With r2SCAN+rVV10, we obtain for the band of the antisymmetric Mo-F stretch of F bonded to Mo (2 modes per cell) at the reacting site after the step N-MoF5* + N2H4 → N-MoF4(NHNH2)* + HF (earlier: MoF6 binds at N-H and loses F as HF; one surface proton had also moved) on (0001) surface of β-Si3N4 bearing 6.0 NH2 and 6.0 NH per square nanometer (1.5 nm² cell) (remark: the product may have lower forms; less sure, as it couples to atoms that were held) a band composition (share of the assigned motion) of 76 %.

Calculations on the band of the bend of OH bonded to Si (mixed with the Si-O stretch of OH bonded to Si; motion of the slab's own bonds; the 3rd highest in wavenumber of 3 such; one mode per cell) at the reacting site before the step B-O-H* + HfCl4 → B-O-HfCl3* + HCl (earlier: BCl3 binds at O-H and loses Cl as HCl, then H2O replaces the grafted group's Cl with OH, releasing HCl (twice)) on OH-terminated α-cristobalite SiO2(101) with 4.9 single Si-OH groups per nm² (1.6 nm² cell) with r2SCAN+rVV10 yield a band composition (share of the assigned motion) of 47 %.

With r2SCAN+rVV10, we obtain for the band of the Zr-O stretch of O bonded to Hf and Zr (mixed with the antisymmetric Zr-O stretch of O bonded to Hf and three Zr; one mode per cell) at the reacting site after the step O-HfCl3* + H2O → O-HfCl2(OH)* + HCl (earlier: HfCl4 binds at O-H and loses Cl as HCl) on hydroxylated (-111) face of monoclinic-phase ZrO2 with bridge-bonded OH at an areal density of 4.5 nm⁻² (1.3 nm² cell) (remark: the product may have lower forms; less sure, as it couples to atoms that were held) a band composition (share of the assigned motion) of 54 %.

Calculations on the band of the antisymmetric Al-O stretch of OH bonded to two Al (one mode per cell) at the reacting site after the step O-H* + O-HfCl3* → (O)2HfCl2* + HCl (earlier: HfCl4 binds at O-H and loses Cl as HCl) on hydroxylated α-Al2O3(0001) with a bridging OH density of 15.3 nm⁻² (1.4 nm² cell) with r2SCAN+rVV10 (remark: the product may have lower forms; less sure, as it couples to atoms that were held) yield a band composition (share of the assigned motion) of 40 %.

Calculations on the band of the wag of SH2 bonded to Zn (mixed with the rock of SH2 bonded to Zn; the higher in wavenumber of 2 such; one mode per cell) at the reacting site after the step S-H* + HfCl4 → S-HfCl3* + HCl on one-third dissociated H2S monolayer on zinc-blende ZnS(110) (one molecule per surface Zn, fragments SH and H) (1.2 nm² cell) with r2SCAN+rVV10 (remark: the product may have lower forms) yield a band composition (share of the assigned motion) of 56 %.

With r2SCAN+rVV10, we obtain for the band of the symmetric stretch of H bonded to Mo and Si (mixed with the antisymmetric stretch of H bonded to Mo and Si; one mode per cell) at the reacting site before the step SiH2* → SiH* + H* (earlier: SiH4 dissociates at its bond to H, then the fragment gives H to the face) on uncovered (110) face of molybdenum (1.1 nm² cell) a band composition (share of the assigned motion) of 67 %.

Calculations on the band of the antisymmetric Ti-Cl stretch of Cl bonded to Hf and Ti (mixed with the antisymmetric Hf-O stretch of OH bonded to two Hf; one mode per cell) at the reacting site after the step O-H* + TiCl4 → O-TiCl3* + HCl on hydroxylated (-111) surface of monoclinic HfO2 with 2.3 terminal OH/nm² and 2.3 bridging OH/nm² (1.3 nm² cell) with r2SCAN+rVV10 (remark: the product may have lower forms; less sure, as it couples to atoms that were held) yield a band composition (share of the assigned motion) of 62 %.

Calculations on the band of the rock of CH3 bonded to C (mixed with the twist of CH2 bonded to C and Zn; the 3rd highest in wavenumber of 4 such; 3 modes per cell) at the reacting site after the step ZnEt2 → ZnEt* + Et* on uncovered (111) face of rhodium (1.0 nm² cell) with r2SCAN+rVV10 (remark: the product may have lower forms) yield a band composition (share of the assigned motion) of 55 %.

With r2SCAN+rVV10, we obtain for the band of the antisymmetric Mo-Cl stretch of Cl bonded to Mo (mixed with the motion of the slab's own bonds; 2 modes per cell) at the reacting site after the step Si-H* + MoOCl4 → Si-MoOCl3* + HCl on Si(100)-(2×1), with one H on each dimer atom (1.2 nm² cell) (remark: the product may have lower forms; less sure, as it couples to atoms that were held) a band composition (share of the assigned motion) of 52 %.

With r2SCAN+rVV10, we obtain for the band of the skeletal bend at C bonded to O and W (mixed with the skeletal bend at W bonded to five C and four Ru; the higher in wavenumber of 2 such; 5 modes per cell) at the reacting site after the step W(CO)6 → W(CO)5* + CO* on uncovered (0001) face of ruthenium (1.0 nm² cell) (remark: the product may have lower forms) a band composition (share of the assigned motion) of 46 %.